First-principles data

## Y3RuIn3Ge2(10-10) surface in P-62m, #189, 12.5 Å thick layer
DFT-r2SCAN results
density of states N(E) averaged over approximately EF ± 0.2 eV: 0.478 states/eV per atom